DFT results

r2SCAN meta-GGA run on orthorhombic Al₃InLa₂ (space group Fmmm) finished: bulk elastic modulus = 62 GPa
r2SCAN meta-GGA run on Sr2AgGe (space group P21/m) finished: bulk elastic modulus = 35 GPa